Calculated properties

[transition-state theory on r2SCAN+rVV10] α-cristobalite SiO2(101) with 4.9 single silanols per nm², etch step (*O)SiF3 + SF4(g) → *OSF3 + SiF4(g) (SF4 breaking the last Si-O back bond; once the site has reacted with 2 HF), 1.63 nm² cell (remark: this method missed its lab check on barriers): log10 of the rate of crossing the barrier in s⁻¹ (from the gas at 1 Torr, per free site, 25 °C) = -8.2, log10 of the rate of crossing the barrier in s⁻¹ (from the gas at 1 Torr, per free site, 250 °C) = -5.3, log10 of the rate of crossing the barrier in s⁻¹ (from the gas at 1 Torr, per free site, 600 °C) = -3.5, log10 of the rate constant of crossing the barrier in s⁻¹ (from the adsorbed state, 25 °C) = -5.1, log10 of the rate constant of crossing the barrier in s⁻¹ (from the adsorbed state, 250 °C) = 1.3, log10 of the rate constant of crossing the barrier in s⁻¹ (from the adsorbed state, 600 °C) = 4.8